[HSEsol] monoclinic GaAl3B2As6 in Cm, no. 8: computed smallest direct gap = 0.986 eV
[HSE06@PBE] orthorhombic Li2PdP2O7 in Imma, no. 74: computed smallest direct gap = 2.666 eV